ordered CdTe0.375Se0.5S0.125 [Cm, No. 8] / HSE12 (remark: doubtful: it includes the strain energy of another functional's geometry) / Cd2SeS–Cd2TeSe mixing energy (Pmc21 endmembers as reference): 11.71 meV/atom